Q: What does r2SCAN+rVV10 give for SiMe3(NMe2) adsorbed on TiN(111), with a full layer of O in the places of the next N (molecular adsorption, coverage 1.08 nm⁻²) (remark: an idealized termination; a bond of the surface opens)?
A: The shortest bond from adsorbate N to surface Ti is 2.11 Å, the largest change in Si-N bond length on adsorption is 0.107 Å, the largest change in C-N bond length on adsorption is 0.043 Å and the largest change in Si-C bond length on adsorption is -0.017 Å.

Q: What does r2SCAN+rVV10 give for NH2 adsorbed on bare rutile-phase TiO2(110) (molecular adsorption, coverage 0.87 nm⁻²)?
A: The shortest bond from adsorbate N to surface Ti is 2.18 Å and the largest change in N-H bond length on adsorption is -0.006 Å.

Q: What does rev-vdW-DF2 give for Hf(NEtMe)4 adsorbed on bare C54-TiSi2(001) (molecular adsorption, coverage 0.64 nm⁻²) (remark: the thin slab distorts; the surface is metastable, as it has a lower form)?
A: The shortest bond from adsorbate N to surface Ti is 2.13 Å.